DFT results

With r2SCAN, we obtain for Ti occupying an Al site at the coincidence-site-lattice Σ9 (221)[1-10] symmetric tilt boundary in CsCl-type NiAl (substitutional at the most open Al site, one solute per 0.74 nm²) (remark: not checked against measurements) an impurity segregation energy with respect to a substitutional lattice site in bulk NiAl (negative if bound) of -0.08 eV.

With r2SCAN, we obtain for Mn replacing Ni at the coincidence interface of NiAl(110) with O-terminated α-quartz SiO2(0001) (solute substitution for Ni at a distance of 0.8 Å from the interface plane, one solute per 1.74 nm², 15:8 surface-cell coincidence, 30° rotation, strain on SiO2 2.9% and 0.8%) (remark: not checked against measurements; an idealized interface, with no sites tried inside the SiO2; the partner has distorted) an impurity segregation energy with respect to a substitutional lattice site in bulk NiAl (negative if bound) of -1.21 eV.